Within r²SCAN, InPb4Te5 [I4/mmm] (under uniaxial strain of -3% in the [100] direction) is found to have a ΔE vs. the undeformed cell of 4.698 meV per atom and a σ (uniaxial, tension positive) of -1.494 GPa.
Within HSE06@PBE, a freestanding sheet of Ge4NH4Br is found to have a calculated band-gap energy of 2.05 eV.
BaEuZr2O6 [P4/mmm] was studied in GGA-PBEsol, where its formation energy equals -3.34 eV per atom.
Within vdW-DF-C09, LiSbOS [R3m] is found to have a hole conductivity effective mass (directional harmonic mean) of 0.707 m₀.